Simulation summary

Mo(110), with half a layer of O in threefold hollows (2×1), band of the Mo-N stretch of NH2 bonded to Mo and N (mixed with the skeletal bend at NH bonded to two Mo and N; one mode per cell) at the reacting site after the step N2H4 → NHNH2* + H* (N2H4 dissociates at a bond to H), 1.1 nm² cell / r²SCAN+rVV10 (remark: such values missed their lab check in r2SCAN+rVV10; the product may have lower forms) / harmonic wavenumber: 403 cm-1 / harmonic wavenumber with D in place of H: 372 cm-1
trigonal divanadium nitride (P-31m), Li_V, chemical-potential range limited by precipitation of the pure elements or by vacancies forming spontaneously, without other compounds as competing phases / r2SCAN (remark: not checked against measurements) / solution energy (V-rich, Li from bulk Li): 1.23 eV / solution energy (N-rich, Li from bulk Li): -0.41 eV
the aqueous conversion of [Sr(NH2OH)(OH)(H2O)6]⁺ (dodecahedral, singlet, ligand bound by 1 amine N, protonated at O on N) to [Sr(NH2O)(H2O)7]⁺ (dodecahedral, singlet, ligand bound by 1 O on N), balanced by liquid water; ligand, in any protonation state: hydroxylamine / r²SCAN-D4/SMD//B3LYP-D4 with no outer waters (remark: not checked against measurements) / standard Gibbs energy change at 25 °C: 6.0 kJ/mol
zinc-blende boron monophosphide, As_i, N_defect = 1e20 cm^-3, charge state +1, free-carrier scattering omitted / r²SCAN + T-matrix and Boltzmann transport (remark: this method missed its lab check on dopants that give free carriers) / mean phonon-defect scattering rate (1.5 THz): 0.87 ns⁻¹ / mean phonon-defect scattering rate (2 THz): 5.2 ns⁻¹ / mean phonon-defect scattering rate (3 THz): 290 ns⁻¹ / mean phonon-defect scattering rate (4 THz): 300 ns⁻¹ / mean phonon-defect scattering rate (6 THz): 170 ns⁻¹ / mean phonon-defect scattering rate (8 THz): 140 ns⁻¹
hydroxylated β-Ga2O3(010) surface with 5.8 terminal and 5.8 bridging OH groups per nm², C atom (in C2F3O2; bonded to 2 O and C) of the adsorbed product of the step OH* + CF3COOH → O2CCF3* + H2O, adsorbed at an areal density of 0.73/nm² / r²SCAN+rVV10 (remark: the product may have lower forms) / shortest bond length C-O: 1.24 Å / longest bond length C-O: 1.27 Å / bond length C-C: 1.54 Å / height above the adsorbate-free surface's top heavy atom: 0.5 Å
short-circuited Pt(111)/wurtzite AlN(0001)/Pt(111) capacitor, 8 cation planes thick, fcc Pt strained to fit the film, abrupt single-domain model, with 1/3 N added for each outermost cation at its top interface, polarized away from the top interface / HSE06 band edges on the r²SCAN+rVV10 line-up (remark: this method missed its lab check; an electrode reconstructed) / electron barrier (interface that the polarization points away from): 2.69 eV / electron barrier (interface that the polarization points toward): 3.62 eV / hole barrier (interface that the polarization points away from): 3.01 eV / hole barrier (interface that the polarization points toward): 2.08 eV
cubic gallium monophosphide, Si_Ga-Si_Ga pair, charge 0, Cs symmetry, local vibrational mode: the 4th highest of 6, shared by the defect's Si and Si / r2SCAN (remark: the structure may be metastable in r2SCAN) / harmonic wavenumber: 454 cm-1 / harmonic wavenumber (³⁰Si in place of ²⁸Si at both of the defect's Si): 445 cm-1
a shorted capacitor of polar (Pca21) Hf0.5Zr0.5O2 (001) between Mo(110) electrodes, 8 cation planes thick, ordered alloy, bcc Mo strained to fit the film, abrupt single-domain model, polarization counted from cubic fluorite, with Ta in place of the metal of the electrode's first plane at its top interface, polarized away from the top interface, planes counted from the interface that the polarization points away from / r²SCAN+rVV10 (remark: not checked against measurements) / density of states at the Fermi level in cation plane 7: 0.0077 per eV per cation / density of states at the Fermi level in cation plane 8: 0.14 per eV per cation